Computed values

- tetragonal ordered Ga₀.₂Sc₀.₈N (space group No. 87): DFT-HSE06 density 4.811 g/cm³, mean distance to the nearest neighbour 2.205 Å, lattice constant a 7.026 Å, lattice constant c 4.469 Å, mean distance from the Sc site to its 6 nearest neighbours 2.229 Å
- tetragonal AlB₂P₂As (space group No. 119), under biaxial strain of -1.5% in the (100) plane: PET-OMat-S (machine-learned potential) mean lattice thermal conductivity at 300 K 124.4 W/(m K), lattice thermal conductivity across the c axis at 300 K 148.2 W/(m K), mean lattice thermal conductivity at 300 K with a single isotope of each element 126.9 W/(m K)
- monoclinic Fe₂Mn₃Ni (space group No. 12), same cell size and shape as Fe₂Pd₃Ni: PET-OMat-S (machine-learned potential) lowest optical phonon at the zone centre (negative if imaginary) 127.5 cm⁻¹
- rhombohedral CsIrS₂ (space group No. 166): DFT-PBEsol elastic Debye temperature 292.1 K